Compound & Case & Functional & Remark & Bader charge of Cl (ground state) [e] & Bader charge of Cl (with the core hole, counting its charge) [e] & Adsorbate's gain of Bader electrons with the core hole (which overstates the charge transfer) & Range of the initial-state Cl 2p3/2 shifts over the like atoms (highest less lowest) [eV] \\
\hline
SiO2(101) (α-cristobalite, single SiOH: 4.9 nm⁻²) & Cl atom (in Cl3H2Hf2O3; bonded to Hf; accepting an H bond from O; one of 3 alike) of the adsorbed product of the step Hf-O-H* + HfCl4 → Hf-O-HfCl3* + HCl (earlier: HfCl4 binds at O-H and loses Cl as HCl, then H2O replaces the grafted group's Cl with OH, releasing HCl (three times)), θ = 0.61 nm⁻² & r²SCAN on r²SCAN+rVV10 geometries & the product may have lower forms & -0.67 & 0.07 & 0.08 & 0.27 \\